SiO2/Si(001), regular Si-Si bond with added H (charge -1; 0.3 Å into the amorphous SiO2 from the interface; nearest its centre are Si at 1.4 Å, Si at 1.8 Å and O at 1.9 Å) in a stack by PBEsol on HSE06 geometries (remark: atoms' shifts narrowly missed their lab check; one small model of the interface; the passivant doesn't stay bonded at the defect) => initial-state Si 2p XPS shift produced by the defect at a single atomic site 1.4 Å from its center -0.37 eV, initial-state Si 2p XPS shift produced by the defect at a single atomic site 1.8 Å from its center -0.36 eV, initial-state O 1s XPS shift produced by the defect at a single atomic site 1.9 Å from its center -0.42 eV, initial-state O 1s XPS shift produced by the defect at a single atomic site 2.3 Å from its center -0.38 eV, initial-state Si 2p XPS shift produced by the defect at a single atomic site 2.5 Å from its center -0.50 eV, initial-state O 1s XPS shift produced by the defect at a single atomic site 2.8 Å from its center -0.33 eV